Ti₂SnO₆ (space group P3̄1m)
functional: a fit to the RPA's screening (on r²SCAN's bands)
inverse range of the screening: 1.45 Å⁻¹

Na₅AsS₄Br₂ (space group Amm2)
functional: a fit to the RPA's screening (on r²SCAN's bands)
inverse range of the screening: 1.16 Å⁻¹

Rb2S5 (space group P212121)
functional: a fit to the RPA's screening (on r²SCAN's bands)
inverse range of the screening: 1.22 Å⁻¹

Cd₃BeSe₄ (space group P4̄3m)
functional: a fit to the RPA's screening (on r²SCAN's bands)
inverse range of the screening: 1.20 Å⁻¹